## ZrSnS4 (P2/m), P on the S site (next to 1 Sn and 2 Zr), 1 in every 16 substituted
LDA results
calculated occupied-unoccupied gap: 0.000 eV